Computed values

1. orthorhombic Mo2NbReS8 (Pmm2), neutral Mo self-interstitial, periodic cell with 24 atoms: GFN1-xTB (tight binding) (remark: doubtful: the cells may differ in a second way, such as a distortion that only some of them made, so their differences needn't come from the stated change) electronic DOS in a window of about ±0.4 eV centered on the Fermi energy 0.484 states/eV per atom
2. monoclinic Mo5V4 (C2/m): r2SCAN smallest interatomic separation 2.628 Å